First-principles data

compound & theory & shortest C–Ir bond length between adsorbate and surface [Å] & longest intra-adsorbate C-C bond length [Å] \\
\hline
CCHCHCCCHCHC adsorbed on the Ir(100) surface & rev-vdW-DF2 & 1.86 & 1.47 \\